First-principles data

We ran r2SCAN ΔSCF on r2SCAN+rVV10 geometries on a surface Zn atom (bonded to 4 O; 1.4 Å below the adsorbate-free surface's top heavy atom) beside reacted SiH2I2 (split into H2ISi (on O) and I (on Zn)) on bare a-InGaZnO4 (θ = 0.86 nm⁻²) (remark: its lab check passed, but had no case like this; one small patch, and a learned potential made the glass; its calibration, in a metal, may not carry over; other products may be lower) and found that its BE(Zn 2p3/2) relative to E_vac of the surface prior to adsorption (single-line experimental calibration) is 1027.34 eV.

When sulfur at the oxygen position complexed with hydrogen in an interstitial position in α-quartz SiO2 [#154] (charge +1, atom: O with 2 Si at 1.59 to 1.64 Å, 2.9 Å from the defect) is calculated with r2SCAN ΔSCF (remark: such values missed their lab check), the O 1s core-level shift (CLS) referenced to the ideal bulk crystal is 1.10 eV, the initial-state O 1s binding-energy shift with respect to the pristine crystal is 1.28 eV and the ΔEB(O 1s) due to final-state effects (vs. the pristine host) is -0.18 eV.